r2SCAN meta-GGA gives rhombohedral sodium holmium scandium selenide (Na₄HoSc₃Se₈) (space group R3̄m) a formation energy of -1.88 eV per atom.
r2SCAN+U predicts that orthorhombic MnO₄Sb (space group Cmmm) has a largest spin moment within a sphere of 3.37 μB.
r2SCAN meta-GGA gives CaY2Ag2Al7 (space group R-3m) a nearest neighbours (Ag–Al) of 2.70 Å, a nearest neighbours (Al–Al) of 2.72 Å, a nearest neighbours (Y–Al) of 3.19 Å and a nearest neighbours (Ca–Ag) of 3.21 Å.
r2SCAN meta-GGA gives monoclinic GePS₂Y₄ (space group P2/m) an elastic constant (C44) of 70.6 GPa, an elastic constant (C55) of 70.2 GPa, an elastic constant (C66) of 59.1 GPa, an elastic constant (C15) of -18.8 GPa, an elastic constant (C25) of 16.2 GPa and an elastic constant (C35) of 0.3 GPa.
r2SCAN+U+rVV10 gives monoclinic C₂H₇Cl₂MnNO₂ (space group C2/c) an electrons per atom (filled shells, C 2p) of 2.5, a band centre from the valence band top (filled shells, C 2p) of -5.49 eV, an electrons per atom (filled shells, O 2p) of 4.8, a band centre from the valence band top (filled shells, O 2p) of -4.11 eV, an electrons per atom (filled shells, Cl 3p) of 5.7 and a band centre from the valence band top (filled shells, Cl 3p) of -2.40 eV.
r2SCAN meta-GGA predicts that Rh3In2Sb (space group Cmcm) has a field gradient Vzz (In) of -6.35 ×10²¹ V/m², a field gradient's asymmetry (In) of 0.35, a quadrupole coupling size (In) of 119 MHz, a highest NQR line (In) of 19.6 MHz, a field gradient Vzz (Sb) of -7.97 ×10²¹ V/m² and a field gradient's asymmetry (Sb) of 0.28.
r2SCAN+rVV10 gives monoclinic intermetallic SrNiBi₂ (space group C2/m) a states at the Fermi level of 0.59 per eV per atom.
r2SCAN meta-GGA gives Pd2As (space group Cmc21) a colour CIELAB (L*) of 80, a colour CIELAB (a*) of 1, a colour CIELAB (b*) of 1 and a colour CIELAB (C*) of 2.
r2SCAN+rVV10 gives rhombohedral lanthanum bismuth antimonide (La₅BiSb₄) (space group R3̄m) a plasma frequency of 1.02 eV, a rms Fermi velocity of 4.26 ×10⁵ m/s, a resistivity times mean free path of 207 ×10⁻¹⁶ Ω m², a lowest plasma frequency of 1.02 eV, a highest plasma frequency of 1.03 eV and a resistivity times mean free path along best axis of 206 ×10⁻¹⁶ Ω m².
r2SCAN meta-GGA predicts that tetragonal strontium thorium fluoride (Sr₂ThF₈) (space group I4/mmm) has a nearest neighbours (Th–F) of 2.34 Å and a nearest neighbours (Sr–F) of 2.51 Å.
r2SCAN meta-GGA predicts that Y3ScC2Se2 (space group P3m1) has a field gradient Vzz (Sc) of 0.31 ×10²¹ V/m², a field gradient's asymmetry (Sc) of 0.00, a quadrupole coupling size (Sc) of 1.62 MHz and a highest NQR line (Sc) of 0.348 MHz.
r2SCAN meta-GGA gives trigonal bismuth indium molybdenum oxide (BiInMoO₆) (space group P3̄1c) an electron mass (in the ab plane) of 0.57 m_e and an electron mass (along c) of 0.79 m_e.
r2SCAN meta-GGA predicts that orthorhombic AlGa₂Ge₂PtSc₃ (space group Amm2) has a plasma frequency of 3.13 eV, a rms Fermi velocity of 3.80 ×10⁵ m/s, a resistivity times mean free path of 20.8 ×10⁻¹⁶ Ω m², a lowest plasma frequency of 2.81 eV, a highest plasma frequency of 3.36 eV and a resistivity times mean free path along best axis of 18.2 ×10⁻¹⁶ Ω m².
r2SCAN meta-GGA gives hexagonal intermetallic LaGa₃ (space group P6₃/mmc) a colour CIELAB (L*) of 84, a colour CIELAB (a*) of 3, a colour CIELAB (b*) of 4 and a colour CIELAB (C*) of 5.
r2SCAN+rVV10 gives SrRhBi (space group Pnma) a nearest neighbours (Rh–Bi) of 2.77 Å and a nearest neighbours (Sr–Rh) of 3.20 Å.
r2SCAN meta-GGA predicts that tetragonal intermetallic ZrCuGa₂ (space group P4/mmm) has a bulk modulus of 122 GPa.
r2SCAN meta-GGA gives cubic strontium magnesium technetium oxide (Sr₂MgTcO₆) (space group Fm3̄m) a mean spins with what they induce (Tc) of 0.99 μB.
r2SCAN meta-GGA predicts that rhombohedral CaIrO₃ (calcium iridate) (space group R3̄c) has a resistivity times mean free path along worst axis of 32.0 ×10⁻¹⁶ Ω m² and a spin polarisation of current of -100 %.
r2SCAN meta-GGA gives Sc2TiZnC (space group P4/mmm) a resistivity times mean free path along worst axis of 76.9 ×10⁻¹⁶ Ω m².
r2SCAN+rVV10 gives tetragonal Ca₄SSb₂ (space group I4/mmm) an energy above hull of 96 meV/atom, a cohesive energy of 3.99 eV/atom, a density of 3.38 g/cm³ and a formation energy with spin-orbit coupling of -1.483 eV/atom.
r2SCAN shifted to the HSE06 gap predicts that monoclinic silver zirconium fluoride (Ag₂ZrF₇) (space group C2/c) has a refractive index at long wavelengths of 2.68, an electronic permittivity of 7.18, a refractive index at 589 nm of 1.46, a birefringence at long wavelengths of 2.097, a birefringence at 589 nm of 0.862 and an onset of direct absorption at 1 per μm of 0.91 eV.
r2SCAN meta-GGA predicts that tetragonal scandium zirconium germanide (ScZrGe) (space group P4/nmm) has a volume of 20.9 Å³ per atom.
r2SCAN meta-GGA predicts that LiScAgIn (space group F-43m) has an interband ε2 (0.5 eV) of 0.51, an interband ε2 (0.75 eV) of 20, an interband ε2 (1 eV) of 22, an interband ε2 (1.25 eV) of 19, an interband ε2 (1.5 eV) of 22 and an interband ε2 (2 eV) of 19.
r2SCAN meta-GGA gives VCrAlC (space group P63mc) an electrons per atom (filled shells, V 3d) of 3.9, a band centre from the Fermi level (filled shells, V 3d) of -2.55 eV, an electrons per atom (filled shells, Cr 3d) of 5.1, a band centre from the Fermi level (filled shells, Cr 3d) of -2.62 eV, an electrons per atom (filled shells, Al 3p) of 2.3 and a band centre from the Fermi level (filled shells, Al 3p) of -3.53 eV.